Simulation summary

Compound & Space group & Case & Theory & Remark & Result \\
\hline
W2MoCrC3N & P1 & - & r²SCAN & doubtful: the cells may be in different spin or electronic states, so their differences needn't come from the stated change & electronic DOS in a window of about ±0.4 eV centered on the Fermi energy 0.265 states/eV per atom; mixing enthalpy with respect to P-62m W2MoCrN4 and P-62m W2MoCrC4 -39.74 meV per atom \\
Fe2PtNi & R-3m & - & MACE-MPA-0 (machine-learned potential) & - & average volume per atom 13.1 Å³ per atom \\
D022 TaPd3 & I4/mmm & point defect Mo_Pd (site 1 of 2), 1 of 27 replaced & BLYP & doubtful: it includes the strain energy of another functional's geometry & substitution energy 1.28 eV \\
Pd7Cu2 & P-31m & Zn substituting for Cu, 25% Zn & r2SCAN+D3(BJ)-ATM & - & electronic DOS in a window of about ±0.4 eV centered on the Fermi energy 1.095 states/eV per atom \\
Mg3CdF8 & Cmmm & neutral point defect V_Mg (site 2 of 2), 24-atom cell, μ_i = μ_i(pure element) & PBEsol & - & formation energy 12.60 eV \\
Ca2Pt3PdZn4 & P-4m2 & point defect Li_Zn (site 2 of 3), 1 of 16 replaced & HSE06 & - & electronic DOS in a window of about ±0.4 eV centered on the Fermi energy 0.252 states/eV per atom \\
Au5Ag4In2 & Pbam & (010) surface plane, 9.3 Å thick film & SevenNet-l3i5 (machine-learned potential) & - & surface energy γ 0.53 J/m^2 \\
wurtzite-stannite Cu2ZnSnS4 & - & point defect Pb_Sn, 1 of 4 replaced & r2SCAN+rVV10 & - & calculated largest energy gap near the Fermi level 0.723 eV; calculated occupied-unoccupied gap 0.000 eV \\